Computed values

We ran DFT (r2SCAN) on a native As interstitial in CuAu-I ordered In0.5Ga0.5As (In and Ga in alternate (001) planes (the real alloy is mostly random), charge +1, atom: In with 4 As at 2.63 to 2.69 Å, 4.1 Å from the defect) and found that its In Bader charge q (ground state) is 0.70 e and its change in In Bader charge relative to the perfect crystal is -0.01 e.

When a defect pair of C replacing O and N replacing O in bixbyite In2O3 in Ia-3 (charge state +3) is calculated with DFT (r2SCAN), the In Bader charge (one atom, 4.2 Å from the defect center) is 1.81 e, the mean Bader charge on 2 O atoms at 4.2 Å from the defect centre is -1.27 e and the O Bader charge (one atom, 4.3 Å from the defect center) is -1.26 e.

We ran r²SCAN on r²SCAN+rVV10 geometries on an In atom (bonded to 3 C, and to O of the surface) of intact adsorbed InMe3 on Si(100)(2×1) with 0.5 ML OH and 0.5 ML H paired on each dimer, with OH confined to one side of the row (surface coverage 0.85 nm⁻²) and found that its ground-state q_Bader(In) is 1.26 e, its q_Bader(In) with the core hole (hole charge included) is 1.63 e and its core-hole-induced increase in the adsorbate's Bader electron count (overestimates CT) is 0.11.

We ran r²SCAN on r²SCAN+rVV10 geometries on an In atom (in C2H7InNO; bonded to O and N, and to 2 O of the surface) of the adsorbed product of the step O-In(NMe2)2* + H2O → O-In(NMe2)(OH)* + HNMe2 (earlier: In(NMe2)3 monomer binds at O-H and loses NMe2 as HNMe2) on a-InGaZnO4 (6.9 OH/nm²) (surface coverage 0.86 nm⁻²) (remark: one small patch, and a learned potential made the glass; the surface is metastable, as it has a lower form; the product may have lower forms) and found that its ground-state q_Bader(In) is 1.79 e, its q_Bader(In) with the core hole (hole charge included) is 2.19 e and its core-hole-induced increase in the adsorbate's Bader electron count (overestimates CT) is 0.34.